When amorphous Ge35Se65 is calculated with r2SCAN+rVV10 (remark: a learned potential made the glass; this method failed its lab check; its conductivities tend to be low), the Allen-Feldman thermal conductivity (100 K) is 0.137 W/(m K), the Allen-Feldman thermal conductivity (150 K) is 0.148 W/(m K), the Allen-Feldman thermal conductivity (200 K) is 0.153 W/(m K), the Allen-Feldman thermal conductivity (250 K) is 0.156 W/(m K), the Allen-Feldman thermal conductivity (400 K) is 0.159 W/(m K) and the Allen-Feldman thermal conductivity (500 K) is 0.160 W/(m K). When amorphous As42Se58 is calculated with r2SCAN+rVV10 (remark: a learned potential made the glass; this method failed its lab check; its conductivities tend to be low), the Allen-Feldman thermal conductivity (100 K) is 0.136 W/(m K), the Allen-Feldman thermal conductivity (150 K) is 0.146 W/(m K), the Allen-Feldman thermal conductivity (200 K) is 0.150 W/(m K), the Allen-Feldman thermal conductivity (250 K) is 0.152 W/(m K), the Allen-Feldman thermal conductivity (400 K) is 0.155 W/(m K) and the Allen-Feldman thermal conductivity (500 K) is 0.156 W/(m K). When amorphous Ge24As20Te56 is calculated with r2SCAN+rVV10 (remark: a learned potential made the glass; this method failed its lab check; its conductivities tend to be low), the Allen-Feldman thermal conductivity (600 K) is 0.129 W/(m K). We ran r2SCAN+rVV10 on amorphous Sn70Zn30 oxide (remark: a learned potential made the glass; this method failed its lab check; its conductivities tend to be low) and found that its Allen-Feldman thermal conductivity (100 K) is 0.449 W/(m K), its Allen-Feldman thermal conductivity (150 K) is 0.596 W/(m K), its Allen-Feldman thermal conductivity (200 K) is 0.698 W/(m K), its Allen-Feldman thermal conductivity (250 K) is 0.768 W/(m K), its Allen-Feldman thermal conductivity (400 K) is 0.877 W/(m K) and its Allen-Feldman thermal conductivity (500 K) is 0.910 W/(m K). We ran r2SCAN+rVV10 on amorphous Si0.52Al0.48O1.28N0.32 (remark: a learned potential made the glass; this method failed its lab check; its conductivities tend to be low) and found that its Allen-Feldman thermal conductivity (600 K) is 1.37 W/(m K). We ran r2SCAN+rVV10 on amorphous 58.2SiO2·22.7Na2O·19.1Al2O3 (remark: a learned potential made the glass; this method failed its lab check; its conductivities tend to be low) and found that its Allen-Feldman thermal conductivity (100 K) is 0.432 W/(m K), its Allen-Feldman thermal conductivity (150 K) is 0.587 W/(m K), its Allen-Feldman thermal conductivity (200 K) is 0.692 W/(m K), its Allen-Feldman thermal conductivity (250 K) is 0.765 W/(m K), its Allen-Feldman thermal conductivity (400 K) is 0.892 W/(m K) and its Allen-Feldman thermal conductivity (500 K) is 0.936 W/(m K). When amorphous Si44C26H24O6 at 2.116 g/cm³ is calculated with r2SCAN+rVV10 (remark: a learned potential made the glass; this method failed its lab check; its conductivities tend to be low), the Allen-Feldman thermal conductivity (600 K) is 0.743 W/(m K). When amorphous 53.6La2O3·40HfO2·6.4Ta2O5 is calculated with r2SCAN+rVV10 (remark: a learned potential made the glass; this method failed its lab check; its conductivities tend to be low), the Allen-Feldman thermal conductivity (600 K) is 0.840 W/(m K). When amorphous Si31C35H34 (at.%, 1.958 g/cc) is calculated with r2SCAN+rVV10 (remark: a learned potential made the glass; this method failed its lab check; its conductivities tend to be low), the Allen-Feldman thermal conductivity (600 K) is 0.892 W/(m K). We ran r2SCAN+rVV10 on amorphous 54.3SnO2·37ZnO·8.7Al2O3 (remark: a learned potential made the glass; this method failed its lab check; its conductivities tend to be low) and found that its Allen-Feldman thermal conductivity (100 K) is 0.426 W/(m K), its Allen-Feldman thermal conductivity (150 K) is 0.572 W/(m K), its Allen-Feldman thermal conductivity (200 K) is 0.675 W/(m K), its Allen-Feldman thermal conductivity (250 K) is 0.749 W/(m K), its Allen-Feldman thermal conductivity (400 K) is 0.864 W/(m K) and its Allen-Feldman thermal conductivity (500 K) is 0.899 W/(m K). When amorphous 54SiO2·24.8B2O3·21.2P2O5 is calculated with r2SCAN+rVV10 (remark: a learned potential made the glass; this method failed its lab check; its conductivities tend to be low), the Allen-Feldman thermal conductivity (100 K) is 0.369 W/(m K), the Allen-Feldman thermal conductivity (150 K) is 0.506 W/(m K), the Allen-Feldman thermal conductivity (200 K) is 0.606 W/(m K), the Allen-Feldman thermal conductivity (250 K) is 0.682 W/(m K), the Allen-Feldman thermal conductivity (400 K) is 0.825 W/(m K) and the Allen-Feldman thermal conductivity (500 K) is 0.882 W/(m K). We ran r2SCAN+rVV10 on amorphous (Al2O3)0.77(TiO2)0.23 (remark: a learned potential made the glass; this method failed its lab check; its conductivities tend to be low) and found that its Allen-Feldman thermal conductivity (100 K) is 0.560 W/(m K), its Allen-Feldman thermal conductivity (150 K) is 0.891 W/(m K), its Allen-Feldman thermal conductivity (200 K) is 1.15 W/(m K), its Allen-Feldman thermal conductivity (250 K) is 1.34 W/(m K), its Allen-Feldman thermal conductivity (400 K) is 1.66 W/(m K) and its Allen-Feldman thermal conductivity (500 K) is 1.76 W/(m K).